Relaxed structures from a DFT study of the reaction Ge-H* + SiH2(NEt2)2 → Ge-SiH2(NEt2)* + HNEt2 (ligand exchange on a hydrogen-ended surface) on Ge(100)-(2×1), with one H on each dimer atom

They can include metastable forms and reference structures, such as a clean host or a free molecule. Learned potentials proposed many of the starting structures, and made any amorphous part.

A slab (C8Ge56H46N2Si), relaxed in r2SCAN+rVV10 with the first 32 atoms held:
113
Lattice="11.3135 0 0 0 11.3135 0 0 0 30" pbc="T T F"
H 3.677 0.849 6.007
H 9.331 0.846 6
H 4.808 1.98 6.007
H 10.467 1.982 6
H 0.846 3.674 6
H 6.505 3.677 6.007
H 1.982 4.811 6
H 7.637 4.808 6.007
H 3.674 6.503 6
H 9.334 6.505 6.007
H 4.811 7.639 6
H 10.465 7.637 6.007
H 0.849 9.334 6.007
H 6.503 9.331 6
H 1.98 10.465 6.007
H 7.639 10.467 6
Ge 2.828 0 6.937
Ge 8.485 0 6.937
Ge 0 2.828 6.937
Ge 5.657 2.828 6.937
Ge 2.828 5.657 6.937
Ge 8.485 5.657 6.937
Ge 0 8.485 6.937
Ge 5.657 8.485 6.937
Ge 1.414 1.414 8.352
Ge 7.071 1.414 8.352
Ge 4.243 4.243 8.352
Ge 9.899 4.243 8.352
Ge 1.414 7.071 8.352
Ge 7.071 7.071 8.352
Ge 4.243 9.899 8.352
Ge 9.899 9.899 8.352
Ge 11.294 0.021 9.758
Ge 2.806 2.848 9.759
Ge 8.509 2.804 9.757
Ge 0.021 5.636 9.759
Ge 5.633 5.681 9.755
Ge 2.848 8.464 9.759
Ge 8.462 8.507 9.757
Ge 5.68 11.292 9.759
Ge 4.242 1.411 11.087
Ge 7.071 4.243 11.075
Ge 9.896 7.073 11.084
Ge 1.413 9.899 11.088
Ge 9.903 1.412 11.254
Ge 1.412 4.238 11.253
Ge 4.24 7.072 11.252
Ge 7.073 9.9 11.255
Ge 5.655 2.837 12.438
Ge 8.485 5.65 12.439
Ge 11.302 8.493 12.45
Ge 2.835 11.304 12.452
Ge 8.49 0.001 12.716
Ge 0.002 2.824 12.719
Ge 2.825 5.654 12.708
Ge 5.656 8.484 12.71
Ge 1.505 1.326 14.006
Ge 6.988 1.503 13.984
Ge 4.321 4.163 14.002
Ge 9.814 4.322 14.005
Ge 7.151 6.984 13.986
Ge 1.322 7.148 13.988
Ge 9.977 9.819 14.027
Ge 4.17 9.975 14.016
Ge 5.145 0.534 15.253
Ge 3.372 2.29 15.262
Ge 7.938 3.368 15.253
Ge 6.179 5.138 15.259
Ge 10.777 6.189 15.26
Ge 8.999 7.942 15.259
Ge 2.299 8.992 15.254
Ge 0.552 10.772 15.269
H 5.581 0.194 16.683
H 2.994 2.667 16.707
H 8.296 3.004 16.704
H 5.812 5.519 16.704
H 11.162 5.813 16.703
H 8.58 8.284 16.695
H 2.64 8.573 16.695
H 0.221 11.154 16.724
H 9.246 10.5 17.182
H 7.75 0.073 17.399
H 6.043 8.892 17.549
H 4.008 10.052 17.734
H 9.669 1.54 17.802
C 8.613 10.983 17.941
H 3.676 0.366 18.285
H 10.784 9.324 18.426
H 6.518 1.93 18.505
C 9.391 0.816 18.57
H 9.875 7.82 18.597
C 4.02 10.692 18.621
H 4.795 2.178 18.796
Si 6.488 9.475 18.853
N 8.117 10.001 18.901
H 10.315 0.47 19.037
C 10.247 8.692 19.138
N 5.397 10.787 19.084
H 2.031 10.097 19.223
H 8.797 1.331 19.328
C 5.745 1.932 19.276
C 3.038 10.132 19.646
C 9.107 9.444 19.817
H 6.433 8.398 19.886
H 10.968 8.351 19.884
H 3.32 9.119 19.939
C 5.688 0.582 19.985
H 5.971 2.73 19.987
H 9.527 10.244 20.441
H 6.654 0.387 20.459
H 8.586 8.768 20.497
H 2.999 10.747 20.547
H 4.948 0.623 20.795

A slab (C8Ge56H46N2Si), relaxed in r2SCAN+rVV10 with the first 32 atoms held:
113
Lattice="11.3135 0 0 0 11.3135 0 0 0 30" pbc="T T F"
H 3.677 0.849 6.007
H 9.331 0.846 6
H 4.808 1.98 6.007
H 10.467 1.982 6
H 0.846 3.674 6
H 6.505 3.677 6.007
H 1.982 4.811 6
H 7.637 4.808 6.007
H 3.674 6.503 6
H 9.334 6.505 6.007
H 4.811 7.639 6
H 10.465 7.637 6.007
H 0.849 9.334 6.007
H 6.503 9.331 6
H 1.98 10.465 6.007
H 7.639 10.467 6
Ge 2.828 0 6.937
Ge 8.485 0 6.937
Ge 0 2.828 6.937
Ge 5.657 2.828 6.937
Ge 2.828 5.657 6.937
Ge 8.485 5.657 6.937
Ge 0 8.485 6.937
Ge 5.657 8.485 6.937
Ge 1.414 1.414 8.352
Ge 7.071 1.414 8.352
Ge 4.243 4.243 8.352
Ge 9.899 4.243 8.352
Ge 1.414 7.071 8.352
Ge 7.071 7.071 8.352
Ge 4.243 9.899 8.352
Ge 9.899 9.899 8.352
Ge 11.295 0.021 9.759
Ge 2.807 2.847 9.758
Ge 8.509 2.803 9.756
Ge 0.022 5.635 9.758
Ge 5.634 5.682 9.755
Ge 2.848 8.464 9.759
Ge 8.46 8.508 9.756
Ge 5.679 11.292 9.759
Ge 4.242 1.41 11.087
Ge 7.071 4.242 11.073
Ge 9.896 7.073 11.08
Ge 1.417 9.901 11.091
Ge 9.903 1.412 11.254
Ge 1.413 4.238 11.252
Ge 4.241 7.074 11.253
Ge 7.072 9.901 11.256
Ge 5.654 2.837 12.436
Ge 8.486 5.65 12.434
Ge 11.301 8.493 12.445
Ge 2.84 11.304 12.46
Ge 8.489 0.001 12.715
Ge 0.002 2.824 12.717
Ge 2.826 5.654 12.706
Ge 5.656 8.487 12.714
Ge 1.505 1.328 14.008
Ge 6.989 1.506 13.984
Ge 4.323 4.164 14
Ge 9.816 4.323 14
Ge 7.154 6.984 13.982
Ge 1.321 7.147 13.981
Ge 9.976 9.817 14.022
Ge 4.175 9.978 14.033
Ge 5.148 0.547 15.266
Ge 3.37 2.298 15.264
Ge 7.943 3.368 15.251
Ge 6.184 5.136 15.254
Ge 10.778 6.189 15.255
Ge 9.001 7.94 15.255
Ge 2.293 8.989 15.254
Ge 0.546 10.774 15.268
H 5.589 0.235 16.704
H 2.995 2.678 16.709
H 8.306 3 16.699
H 5.815 5.518 16.698
H 11.163 5.814 16.698
H 8.577 8.27 16.69
H 2.622 8.551 16.691
H 0.203 11.16 16.72
H 7.905 10.858 17.168
H 5.931 8.892 17.351
H 3.932 10.069 17.637
H 9.503 10.28 17.581
H 9.414 1.363 18
C 8.581 10.685 18.014
H 3.648 0.33 18.341
H 10.484 8.518 18.513
C 3.917 10.608 18.588
C 8.887 0.702 18.691
Si 6.325 9.261 18.743
H 9.316 7.234 18.836
N 7.975 9.689 18.89
H 7.97 1.2 19.008
H 1.869 10.045 18.986
N 5.267 10.567 19.131
H 5.714 1.919 19.278
C 9.852 8.073 19.285
C 2.842 10.003 19.484
H 9.525 0.568 19.567
H 6.192 8.065 19.628
H 3.065 8.958 19.709
C 8.871 9.084 19.87
H 4.126 1.71 20.021
H 10.51 7.685 20.066
C 5.193 1.524 20.153
C 5.495 0.042 20.337
H 9.429 9.87 20.393
H 2.752 10.542 20.429
H 8.261 8.588 20.629
H 6.548 11.234 20.608
H 5.516 2.085 21.032
H 4.911 10.97 21.186

A slab (C8Ge56H46N2Si), relaxed in r2SCAN+rVV10 with the first 32 atoms held:
113
Lattice="11.3135 0 0 0 11.3135 0 0 0 30" pbc="T T F"
H 3.677 0.849 6.007
H 9.331 0.846 6
H 4.808 1.98 6.007
H 10.467 1.982 6
H 0.846 3.674 6
H 6.505 3.677 6.007
H 1.982 4.811 6
H 7.637 4.808 6.007
H 3.674 6.503 6
H 9.334 6.505 6.007
H 4.811 7.639 6
H 10.465 7.637 6.007
H 0.849 9.334 6.007
H 6.503 9.331 6
H 1.98 10.465 6.007
H 7.639 10.467 6
Ge 2.828 0 6.937
Ge 8.485 0 6.937
Ge 0 2.828 6.937
Ge 5.657 2.828 6.937
Ge 2.828 5.657 6.937
Ge 8.485 5.657 6.937
Ge 0 8.485 6.937
Ge 5.657 8.485 6.937
Ge 1.414 1.414 8.352
Ge 7.071 1.414 8.352
Ge 4.243 4.243 8.352
Ge 9.899 4.243 8.352
Ge 1.414 7.071 8.352
Ge 7.071 7.071 8.352
Ge 4.243 9.899 8.352
Ge 9.899 9.899 8.352
Ge 11.294 0.021 9.759
Ge 2.807 2.848 9.758
Ge 8.508 2.803 9.757
Ge 0.022 5.635 9.758
Ge 5.634 5.68 9.756
Ge 2.849 8.464 9.758
Ge 8.461 8.509 9.756
Ge 5.679 11.292 9.759
Ge 4.243 1.412 11.088
Ge 7.07 4.24 11.076
Ge 9.897 7.074 11.079
Ge 1.416 9.9 11.088
Ge 9.901 1.411 11.254
Ge 1.414 4.239 11.252
Ge 4.242 7.073 11.253
Ge 7.072 9.901 11.255
Ge 5.657 2.832 12.443
Ge 8.484 5.654 12.432
Ge 11.305 8.491 12.444
Ge 2.836 11.308 12.455
Ge 8.489 -0.001 12.718
Ge 0.001 2.824 12.713
Ge 2.828 5.655 12.708
Ge 5.658 8.485 12.713
Ge 1.499 1.327 14.007
Ge 6.992 1.502 13.999
Ge 4.325 4.164 14.003
Ge 9.818 4.328 13.99
Ge 7.156 6.985 13.986
Ge 1.325 7.149 13.986
Ge 9.976 9.811 14.019
Ge 4.169 9.977 14.02
Ge 7.952 3.374 15.249
Ge 5.132 0.544 15.263
Ge 3.36 2.3 15.262
Ge 6.186 5.136 15.257
Ge 10.78 6.188 15.252
Ge 9.004 7.94 15.262
Ge 2.297 8.995 15.255
Ge 0.54 10.772 15.268
H 5.533 0.21 16.709
H 2.985 2.673 16.708
H 8.339 3.015 16.693
H 5.817 5.516 16.702
H 11.17 5.798 16.689
H 8.591 8.278 16.7
H 2.654 8.571 16.688
H 0.185 11.156 16.718
H 7.654 10.638 17.243
H 5.947 8.57 17.593
H 9.35 10.545 17.659
H 4.214 9.953 17.852
C 8.346 10.617 18.094
H 10.715 8.892 18.225
H 8.486 1.458 18.253
H 9.942 7.344 18.576
H 1.938 9.882 18.775
H 3.953 0.002 18.931
C 8.216 0.604 18.879
N 8.073 9.418 18.878
C 4.067 10.22 18.9
C 10.294 8.274 19.023
Si 6.468 8.81 18.968
H 7.189 0.742 19.225
H 2.855 8.48 19.343
C 2.78 9.568 19.396
N 5.267 9.847 19.639
H 8.876 0.612 19.749
H 6.632 7.53 19.712
H 11.104 8.04 19.719
C 9.157 8.985 19.75
H 9.562 9.846 20.302
H 2.548 9.845 20.426
H 8.744 8.31 20.504
H 5.134 0.149 20.957
C 5.274 10.371 21
H 7.418 10.507 21.321
H 4.416 9.977 21.56
C 6.538 10.061 21.783
H 6.701 8.984 21.866
H 6.446 10.458 22.795

A slab (C8Ge56H46N2Si), relaxed in r2SCAN+rVV10 with the first 32 atoms held:
113
Lattice="11.3135 0 0 0 11.3135 0 0 0 30" pbc="T T F"
H 3.677 0.848 6.007
H 9.331 0.846 6
H 4.808 1.98 6.007
H 10.467 1.982 6
H 0.846 3.674 6
H 6.505 3.677 6.007
H 1.982 4.811 6
H 7.637 4.808 6.007
H 3.674 6.503 6
H 9.334 6.505 6.007
H 4.811 7.639 6
H 10.465 7.637 6.007
H 0.848 9.334 6.007
H 6.503 9.331 6
H 1.98 10.465 6.007
H 7.639 10.467 6
Ge 2.828 0 6.937
Ge 8.485 0 6.937
Ge 0 2.828 6.937
Ge 5.657 2.828 6.937
Ge 2.828 5.657 6.937
Ge 8.485 5.657 6.937
Ge 0 8.485 6.937
Ge 5.657 8.485 6.937
Ge 1.414 1.414 8.352
Ge 7.071 1.414 8.352
Ge 4.243 4.243 8.352
Ge 9.899 4.243 8.352
Ge 1.414 7.071 8.352
Ge 7.071 7.071 8.352
Ge 4.243 9.899 8.352
Ge 9.899 9.899 8.352
Ge 11.29 0.021 9.758
Ge 8.506 2.807 9.758
Ge 2.807 2.851 9.756
Ge 0.019 5.636 9.758
Ge 5.636 5.679 9.759
Ge 2.853 8.464 9.757
Ge 8.463 8.508 9.759
Ge 5.68 11.288 9.757
Ge 4.242 1.41 11.078
Ge 7.073 4.244 11.087
Ge 9.897 7.073 11.086
Ge 1.415 9.899 11.081
Ge 1.412 4.244 11.249
Ge 9.894 1.411 11.253
Ge 4.25 7.077 11.254
Ge 7.07 9.897 11.257
Ge 2.827 0.001 12.442
Ge 5.66 2.817 12.44
Ge 0.005 8.484 12.444
Ge 8.477 5.667 12.452
Ge 11.309 2.827 12.704
Ge 2.83 5.662 12.699
Ge 5.662 8.487 12.728
Ge 8.483 11.309 12.719
Ge 1.487 1.333 13.995
Ge 6.986 1.491 14.015
Ge 4.322 4.16 13.974
Ge 9.82 4.327 13.99
Ge 7.155 6.994 14.032
Ge 1.344 7.154 13.999
Ge 9.984 9.811 14.003
Ge 4.159 9.989 14.003
Ge 3.342 2.318 15.243
Ge 7.957 3.367 15.248
Ge 6.173 5.109 15.249
Ge 5.097 0.551 15.259
Ge 10.802 6.176 15.253
Ge 9.045 7.941 15.269
Ge 2.301 9.021 15.258
Ge 0.532 10.781 15.26
H 6.072 8.89 16.626
H 5.423 0.195 16.717
H 2.971 2.703 16.687
H 8.349 3.019 16.694
H 5.759 5.422 16.693
H 11.181 5.795 16.696
H 8.73 8.318 16.724
H 2.687 8.649 16.695
H 0.154 11.159 16.706
H 7.565 10.67 17.072
H 3.458 6.142 17.438
H 6.851 6.983 17.969
Si 6.269 8.353 18.006
C 7.912 10.645 18.109
H 9.006 10.555 18.054
H 8.002 1.484 18.282
C 3.148 6.288 18.476
H 2.286 6.958 18.477
H 4.202 10.098 18.473
C 7.543 0.639 18.799
H 6.46 0.782 18.799
N 7.332 9.476 18.751
H 2.819 5.325 18.875
N 4.797 8.136 18.852
H 2.916 9.051 19.029
C 3.975 9.294 19.183
H 5.131 6.135 19.285
C 4.3 6.845 19.308
H 9.266 7.574 19.308
H 10.014 9.165 19.471
H 7.887 0.66 19.834
C 9.301 8.475 19.924
C 7.912 9.098 20.036
H 3.988 6.92 20.358
H 7.231 8.387 20.516
C 4.19 9.804 20.604
H 7.948 9.969 20.702
H 5.221 10.139 20.731
H 3.523 10.643 20.82
H 9.682 8.204 20.911
H 3.993 9.021 21.338

A slab (C4Ge56H35NSi), relaxed in r2SCAN+rVV10 with the first 32 atoms held:
97
Lattice="11.3135 0 0 0 11.3135 0 0 0 30" pbc="T T F"
H 3.677 0.849 6.007
H 9.331 0.846 6
H 4.808 1.98 6.007
H 10.467 1.982 6
H 0.846 3.674 6
H 6.505 3.677 6.007
H 1.982 4.811 6
H 7.637 4.808 6.007
H 3.674 6.503 6
H 9.334 6.505 6.007
H 4.811 7.639 6
H 10.465 7.637 6.007
H 0.849 9.334 6.007
H 6.503 9.331 6
H 1.98 10.465 6.007
H 7.639 10.467 6
Ge 2.828 0 6.937
Ge 8.485 0 6.937
Ge 0 2.828 6.937
Ge 5.657 2.828 6.937
Ge 2.828 5.657 6.937
Ge 8.485 5.657 6.937
Ge 0 8.485 6.937
Ge 5.657 8.485 6.937
Ge 1.414 1.414 8.352
Ge 7.071 1.414 8.352
Ge 4.243 4.243 8.352
Ge 9.899 4.243 8.352
Ge 1.414 7.071 8.352
Ge 7.071 7.071 8.352
Ge 4.243 9.899 8.352
Ge 9.899 9.899 8.352
Ge 11.291 0.022 9.76
Ge 8.508 2.803 9.756
Ge 2.806 2.851 9.758
Ge 0.022 5.636 9.757
Ge 5.634 5.678 9.759
Ge 2.849 8.464 9.757
Ge 8.463 8.509 9.758
Ge 5.68 11.292 9.757
Ge 4.245 1.415 11.083
Ge 7.071 4.237 11.079
Ge 9.901 7.074 11.082
Ge 1.413 9.898 11.086
Ge 9.897 1.413 11.256
Ge 1.413 4.245 11.252
Ge 4.241 7.073 11.253
Ge 7.071 9.902 11.255
Ge 2.831 0 12.441
Ge 5.656 2.829 12.448
Ge 8.488 5.652 12.432
Ge 11.31 8.488 12.452
Ge 11.311 2.831 12.71
Ge 2.825 5.661 12.713
Ge 5.659 8.485 12.711
Ge 8.485 11.312 12.722
Ge 1.493 1.33 13.992
Ge 6.988 1.499 14.012
Ge 4.322 4.166 14
Ge 9.817 4.332 13.998
Ge 7.171 6.993 13.981
Ge 1.328 7.155 14.008
Ge 9.967 9.801 14.016
Ge 4.164 9.984 14.001
Ge 6.187 5.142 15.247
Ge 5.113 0.54 15.264
Ge 3.349 2.305 15.254
Ge 7.951 3.374 15.256
Ge 10.772 6.197 15.268
Ge 8.992 7.955 15.313
Ge 2.3 9.021 15.258
Ge 0.529 10.784 15.254
H 5.467 0.172 16.716
H 2.969 2.679 16.698
H 8.336 3.014 16.703
H 5.815 5.52 16.693
H 11.163 5.791 16.702
H 2.683 8.648 16.702
H 0.199 11.189 16.701
H 7.989 0.064 16.889
H 6.777 9.17 17.132
Si 8.161 8.702 17.426
H 9.458 0.694 17.611
H 0.122 8.759 17.742
C 8.579 0.068 17.814
N 9.026 10.022 18.092
H 8.103 7.553 18.369
H 7.451 1.698 18.686
H 10.477 7.757 18.841
C 11.021 8.699 18.751
C 7.752 0.678 18.937
C 10.129 9.897 19.037
H 10.728 10.813 18.967
H 6.85 0.087 19.109
H 0.538 8.666 19.458
H 8.32 0.713 19.869
H 9.764 9.84 20.073

A slab (C4Ge56H35NSi), relaxed in r2SCAN+rVV10 with the first 32 atoms held:
97
Lattice="11.3135 0 0 0 11.3135 0 0 0 30" pbc="T T F"
H 3.677 0.849 6.007
H 9.331 0.846 6
H 4.808 1.98 6.007
H 10.467 1.982 6
H 0.846 3.674 6
H 6.505 3.677 6.007
H 1.982 4.811 6
H 7.637 4.808 6.007
H 3.674 6.503 6
H 9.334 6.505 6.007
H 4.811 7.639 6
H 10.465 7.637 6.007
H 0.849 9.334 6.007
H 6.503 9.331 6
H 1.98 10.465 6.007
H 7.639 10.467 6
Ge 2.828 0 6.937
Ge 8.485 0 6.937
Ge 0 2.828 6.937
Ge 5.657 2.828 6.937
Ge 2.828 5.657 6.937
Ge 8.485 5.657 6.937
Ge 0 8.485 6.937
Ge 5.657 8.485 6.937
Ge 1.414 1.414 8.352
Ge 7.071 1.414 8.352
Ge 4.243 4.243 8.352
Ge 9.899 4.243 8.352
Ge 1.414 7.071 8.352
Ge 7.071 7.071 8.352
Ge 4.243 9.899 8.352
Ge 9.899 9.899 8.352
Ge 11.292 0.023 9.757
Ge 8.507 2.808 9.759
Ge 2.805 2.85 9.758
Ge 0.02 5.636 9.757
Ge 5.636 5.679 9.759
Ge 2.853 8.463 9.757
Ge 8.461 8.507 9.759
Ge 5.679 11.289 9.757
Ge 4.242 1.411 11.08
Ge 7.074 4.246 11.088
Ge 9.896 7.07 11.084
Ge 1.417 9.901 11.08
Ge 9.898 1.413 11.254
Ge 1.412 4.244 11.251
Ge 4.247 7.073 11.255
Ge 7.068 9.898 11.255
Ge 5.656 2.826 12.438
Ge 0 8.488 12.435
Ge 2.831 11.312 12.446
Ge 8.487 5.659 12.458
Ge 11.311 2.83 12.711
Ge 2.828 5.659 12.707
Ge 5.659 8.484 12.725
Ge 8.486 11.308 12.712
Ge 1.492 1.331 13.995
Ge 6.987 1.493 13.994
Ge 4.322 4.158 13.991
Ge 9.82 4.324 14.012
Ge 7.166 6.997 14.022
Ge 1.329 7.158 13.988
Ge 9.967 9.793 13.996
Ge 4.158 9.982 14.014
Ge 0.512 10.786 15.246
Ge 5.123 0.54 15.26
Ge 3.354 2.3 15.253
Ge 7.951 3.35 15.259
Ge 6.185 5.118 15.251
Ge 10.783 6.202 15.254
Ge 9.003 7.965 15.334
Ge 2.278 9.022 15.255
H 5.502 0.183 16.708
H 2.979 2.682 16.697
H 8.318 2.957 16.701
H 5.78 5.469 16.695
H 11.212 5.819 16.684
H 2.626 8.638 16.703
H 0.151 11.175 16.69
H 5.776 8.441 16.935
H 7.898 10.075 17.372
Si 8.617 8.789 17.557
H 8.989 5.469 17.739
C 5.555 8.519 18.006
H 4.5 8.276 18.136
H 9.983 9.044 18.085
H 5.705 9.556 18.309
H 6.162 6.536 18.503
H 7.629 4.968 18.746
N 7.837 7.793 18.716
C 8.626 5.408 18.768
C 6.401 7.56 18.817
H 9.279 4.724 19.313
C 8.632 6.788 19.42
H 9.66 7.152 19.491
H 6.121 7.632 19.877
H 8.255 6.713 20.448

A slab (C4Ge56H35NSi), relaxed in r2SCAN+rVV10 with the first 32 atoms held:
97
Lattice="11.3135 0 0 0 11.3135 0 0 0 30" pbc="T T F"
H 3.677 0.849 6.007
H 9.331 0.846 6
H 4.808 1.98 6.007
H 10.467 1.982 6
H 0.846 3.674 6
H 6.505 3.677 6.007
H 1.982 4.811 6
H 7.637 4.808 6.007
H 3.674 6.503 6
H 9.334 6.505 6.007
H 4.811 7.639 6
H 10.465 7.637 6.007
H 0.849 9.334 6.007
H 6.503 9.331 6
H 1.98 10.465 6.007
H 7.639 10.467 6
Ge 2.828 0 6.937
Ge 8.485 0 6.937
Ge 0 2.828 6.937
Ge 5.657 2.828 6.937
Ge 2.828 5.657 6.937
Ge 8.485 5.657 6.937
Ge 0 8.485 6.937
Ge 5.657 8.485 6.937
Ge 1.414 1.414 8.352
Ge 7.071 1.414 8.352
Ge 4.243 4.243 8.352
Ge 9.899 4.243 8.352
Ge 1.414 7.071 8.352
Ge 7.071 7.071 8.352
Ge 4.243 9.899 8.352
Ge 9.899 9.899 8.352
Ge 11.292 0.02 9.757
Ge 8.508 2.804 9.756
Ge 2.806 2.85 9.758
Ge 0.02 5.637 9.758
Ge 5.634 5.68 9.755
Ge 2.85 8.464 9.758
Ge 8.463 8.508 9.759
Ge 5.68 11.29 9.758
Ge 4.242 1.412 11.083
Ge 7.071 4.243 11.076
Ge 9.898 7.074 11.088
Ge 1.411 9.898 11.086
Ge 9.897 1.408 11.252
Ge 1.413 4.244 11.25
Ge 4.247 7.076 11.252
Ge 7.071 9.9 11.257
Ge 5.658 2.831 12.436
Ge 8.483 5.654 12.44
Ge 2.829 11.31 12.446
Ge 11.308 8.49 12.455
Ge 11.31 2.825 12.703
Ge 2.829 5.664 12.703
Ge 5.663 8.484 12.721
Ge 8.486 11.31 12.722
Ge 1.492 1.333 13.993
Ge 6.99 1.505 13.999
Ge 4.326 4.17 13.986
Ge 9.818 4.322 13.99
Ge 7.173 6.995 14.006
Ge 1.335 7.153 13.999
Ge 9.973 9.811 14.027
Ge 4.163 9.982 14.01
Ge 5.111 0.558 15.244
Ge 3.348 2.316 15.242
Ge 6.188 5.127 15.248
Ge 10.782 6.184 15.241
Ge 7.956 3.368 15.255
Ge 9.015 7.956 15.316
Ge 2.295 9.016 15.263
Ge 0.534 10.787 15.264
H 5.465 0.224 16.701
H 2.979 2.688 16.689
H 8.333 3.006 16.701
H 5.794 5.473 16.697
H 11.172 5.789 16.68
H 2.664 8.637 16.71
H 0.185 11.173 16.713
H 7.972 0.206 16.924
H 5.79 7.845 17.151
H 5.162 9.447 17.474
Si 8.467 8.131 17.632
C 5.792 8.653 17.893
H 9.299 10.923 17.928
C 8.296 0.042 17.955
H 8.137 6.721 17.993
N 7.155 9.153 18.03
H 9.681 8.561 18.375
H 8.369 1.012 18.453
C 7.319 10.448 18.685
H 6.334 10.926 18.714
H 4.166 7.805 19.042
C 5.191 8.148 19.197
H 5.777 7.316 19.593
H 7.638 10.331 19.73
H 5.173 8.939 19.949

A slab (C4Ge56H35NSi), relaxed in r2SCAN+rVV10 with the first 32 atoms held:
97
Lattice="11.3135 0 0 0 11.3135 0 0 0 30" pbc="T T F"
H 3.677 0.848 6.007
H 9.331 0.846 6
H 4.808 1.98 6.007
H 10.467 1.982 6
H 0.846 3.674 6
H 6.505 3.677 6.007
H 1.982 4.811 6
H 7.637 4.808 6.007
H 3.674 6.503 6
H 9.334 6.505 6.007
H 4.811 7.639 6
H 10.465 7.637 6.007
H 0.848 9.334 6.007
H 6.503 9.331 6
H 1.98 10.465 6.007
H 7.639 10.467 6
Ge 2.828 0 6.937
Ge 8.485 0 6.937
Ge 0 2.828 6.937
Ge 5.657 2.828 6.937
Ge 2.828 5.657 6.937
Ge 8.485 5.657 6.937
Ge 0 8.485 6.937
Ge 5.657 8.485 6.937
Ge 1.414 1.414 8.352
Ge 7.071 1.414 8.352
Ge 4.243 4.243 8.352
Ge 9.899 4.243 8.352
Ge 1.414 7.071 8.352
Ge 7.071 7.071 8.352
Ge 4.243 9.899 8.352
Ge 9.899 9.899 8.352
Ge 11.291 0.023 9.759
Ge 8.507 2.809 9.758
Ge 2.805 2.851 9.759
Ge 0.019 5.635 9.756
Ge 5.635 5.679 9.76
Ge 2.854 8.462 9.756
Ge 8.462 8.507 9.76
Ge 5.679 11.29 9.756
Ge 4.243 1.411 11.081
Ge 7.073 4.245 11.088
Ge 9.898 7.069 11.084
Ge 1.42 9.899 11.079
Ge 9.897 1.417 11.254
Ge 1.409 4.244 11.252
Ge 4.243 7.073 11.256
Ge 7.069 9.902 11.255
Ge 2.828 0.001 12.446
Ge 5.66 2.821 12.441
Ge 0.008 8.481 12.433
Ge 8.484 5.662 12.455
Ge 8.487 -0.001 12.713
Ge 11.308 2.833 12.716
Ge 2.822 5.658 12.71
Ge 5.657 8.488 12.718
Ge 1.49 1.331 14
Ge 6.989 1.494 14.009
Ge 4.321 4.156 13.984
Ge 9.813 4.331 14.015
Ge 7.163 7.006 14.014
Ge 1.324 7.153 14.004
Ge 9.976 9.795 13.978
Ge 4.157 9.982 14.007
Ge 6.176 5.129 15.241
Ge 0.515 10.78 15.247
Ge 5.118 0.537 15.264
Ge 3.354 2.302 15.254
Ge 7.943 3.365 15.266
Ge 10.766 6.204 15.272
Ge 9.003 7.98 15.318
Ge 2.287 9.02 15.259
H 5.483 0.167 16.713
H 2.98 2.687 16.697
H 8.312 2.995 16.715
H 5.749 5.48 16.676
H 11.169 5.817 16.709
H 2.662 8.639 16.703
H 0.141 11.162 16.691
H 7.924 10.324 17.01
H 5.782 8.605 17.094
Si 8.465 8.996 17.421
H 5.506 7.239 18.147
C 5.911 8.258 18.127
H 8.721 5.823 18.235
H 9.737 9.154 18.174
N 7.336 8.23 18.448
H 7.026 5.463 18.568
H 4.058 9.144 18.81
C 7.943 5.865 19.001
H 5.477 10.188 18.992
C 5.12 9.16 19.065
C 7.746 7.297 19.49
H 8.241 5.212 19.824
H 8.678 7.661 19.932
H 5.223 8.836 20.102
H 6.998 7.318 20.29

A slab (C4Ge56H35NSi), relaxed in r2SCAN+rVV10 with the first 32 atoms held:
97
Lattice="11.3135 0 0 0 11.3135 0 0 0 30" pbc="T T F"
H 3.677 0.849 6.007
H 9.331 0.846 6
H 4.808 1.98 6.007
H 10.467 1.982 6
H 0.846 3.674 6
H 6.505 3.677 6.007
H 1.982 4.811 6
H 7.637 4.808 6.007
H 3.674 6.503 6
H 9.334 6.505 6.007
H 4.811 7.639 6
H 10.465 7.637 6.007
H 0.849 9.334 6.007
H 6.503 9.331 6
H 1.98 10.465 6.007
H 7.639 10.467 6
Ge 2.828 0 6.937
Ge 8.485 0 6.937
Ge 0 2.828 6.937
Ge 5.657 2.828 6.937
Ge 2.828 5.657 6.937
Ge 8.485 5.657 6.937
Ge 0 8.485 6.937
Ge 5.657 8.485 6.937
Ge 1.414 1.414 8.352
Ge 7.071 1.414 8.352
Ge 4.243 4.243 8.352
Ge 9.899 4.243 8.352
Ge 1.414 7.071 8.352
Ge 7.071 7.071 8.352
Ge 4.243 9.899 8.352
Ge 9.899 9.899 8.352
Ge 11.292 0.021 9.76
Ge 8.507 2.803 9.755
Ge 2.806 2.852 9.758
Ge 0.022 5.638 9.756
Ge 5.633 5.679 9.759
Ge 2.848 8.464 9.758
Ge 8.463 8.508 9.759
Ge 5.681 11.291 9.755
Ge 4.245 1.414 11.079
Ge 7.07 4.237 11.077
Ge 9.901 7.073 11.084
Ge 1.412 9.896 11.088
Ge 9.896 1.413 11.255
Ge 1.413 4.248 11.252
Ge 4.24 7.074 11.254
Ge 7.068 9.901 11.255
Ge 5.654 2.829 12.443
Ge 8.487 5.649 12.432
Ge 2.836 11.31 12.438
Ge 11.307 8.487 12.456
Ge 8.481 0 12.719
Ge 11.31 2.834 12.707
Ge 2.823 5.663 12.715
Ge 5.657 8.485 12.714
Ge 1.499 1.336 13.978
Ge 6.984 1.5 14.006
Ge 4.324 4.166 13.998
Ge 9.816 4.331 14.001
Ge 7.174 6.993 13.979
Ge 1.327 7.158 14.015
Ge 9.963 9.807 14.017
Ge 4.162 9.983 14.009
Ge 6.189 5.14 15.246
Ge 0.529 10.797 15.24
Ge 5.118 0.541 15.267
Ge 3.35 2.305 15.251
Ge 7.95 3.368 15.257
Ge 10.767 6.2 15.269
Ge 8.991 7.964 15.318
Ge 2.292 9.028 15.267
H 5.491 0.177 16.716
H 2.948 2.688 16.687
H 8.33 2.991 16.702
H 5.808 5.511 16.691
H 11.153 5.793 16.705
H 2.666 8.662 16.715
H 0.18 11.228 16.674
H 6.673 9.039 17.067
H 8.364 11.163 17.203
Si 7.999 8.471 17.441
H 11.183 8.2 18.101
H 9.793 0.079 18.183
H 7.841 7.18 18.162
C 8.77 10.999 18.209
N 8.795 9.564 18.484
H 0.26 9.871 18.515
C 11.179 8.934 18.912
H 7.947 1.527 18.994
H 6.898 0.112 19.196
C 7.933 0.458 19.219
C 9.771 9.112 19.469
H 0.55 8.583 19.688
H 9.422 8.163 19.887
H 8.314 0.322 20.233
H 9.785 9.827 20.299
